DFT results

When Li6SbAs (P4/mmm) (1 + 1 superlattice) is calculated with PET-OMAD-S (machine-learned potential), the volume is 15.6 Å³/atom.

We ran PBEsol+DMFT on Co₂Mo (#63) and found that its calculated band gap is 0.00 eV.